Simulation summary

1. cubic YOH (F-43m): HSEsol computed smallest valence-to-conduction band gap at the same k-point 5.363 eV, directionally averaged hole effective mass (harmonic mean) 1.546 m₀
2. Al6C3N2 (R-3m), uniaxially strained by -0.5% along [1-100]: r2SCAN meta-GGA strain energy E_s 0.161 meV/atom, σ_uniaxial (tensile > 0) -1.150 GPa
3. CrNb2CN2 (P-3m1): DFT (PBEsol) N(E) within ~0.2 eV of E_F 0.344 states/eV per atom, spin polarisation near the Fermi level -15.84 %, highest spin moment of any atom 2.050 Bohr magnetons
4. TaWFe4 (P-3m1): GAM (remark: doubtful: it includes the strain energy of another functional's geometry) ΔE_f 0.05 eV atom⁻¹
5. Mg2GaAl3O8 (R3m): DD-RSH-CAM computed smallest valence-to-conduction band gap at the same k-point 7.504 eV
6. Mg2VO3 (Immm), [010] axis strained by +2%, remaining dimensions unchanged: DFT (PBEsol) directionally averaged hole effective mass (harmonic mean) 2.075 m₀, highest spin moment of any atom 2.319 Bohr magnetons, strain energy E_s 3.560 meV/atom, σ_uniaxial (tensile > 0) 6.284 GPa
7. Ta8Nb2Pd (C2/m): SevenNet-0 (machine-learned potential) volume per atom 18.0 A^3/atom
8. Al2Se3 (Pna21), uniaxially strained by -0.8% along [100]: evGW0@r²SCAN computed E_g 2.07 eV [experimental value: unstrained Al2Se3 (wurtzite, P63mc): band gap 3.1 eV (298 K)]